Computed values

| Compound | Space group | Case | Functional | Result |
|---|---|---|---|---|
| Ca2NiIrO6 | P21/c | - | r²SCAN | formation enthalpy -1.9 eV atom⁻¹ |
| molybdenum(IV) telluride | P2₁/m | - | r²SCAN+rVV10 | shear elastic modulus 17 GPa; Young modulus 45 GPa |
| dicobalt silicate | Imma | - | HSE06 (on a learned potential's structures, which DFT didn't relax again where its forces were small, with any size correction from that potential's own relaxations, and in HSE06's lattice) | Em (Cu_i, lowest-barrier path, HSE06) 1.537 eV |
| inverse perovskite Pr₃InN | - | (211) slab | r²SCAN | surface formation energy 1.2 J/m² |